{"compound": "rhombohedral K4 Pu3 Se8 Zr1", "space_group": "R-3m", "method": "r²SCAN+rVV10", "spontaneous magnetization [T]": 0.40, "Fermi-level spin polarization [%]": 100}
{"compound": "tetragonal Co2 Pd1 Pt1 Si2", "space_group": "P4mm", "method": "r²SCAN", "spontaneous magnetization [T]": 0.079, "Fermi-level spin polarization [%]": -34}
{"compound": "rhombohedral Li4 Np3 Se8 Y1", "space_group": "R-3m", "method": "r²SCAN", "spontaneous magnetization [T]": 0.36}
{"compound": "cubic F6 Mo1 V1", "space_group": "Fm-3m", "method": "r²SCAN+U", "spontaneous magnetization [T]": 0.092}